Computed values

Crystal; Space group; Method; Remark; Energy of mixing from As2Sb2Te3 and As2Sb2Se3 in the R-3m structure [meV/atom]
ordered As2Sb2Te0.5Se2.5; P2/m; PET-MAD-S 1.6 (machine-learned potential); doubtful: it includes the strain energy of another functional's geometry; 16.50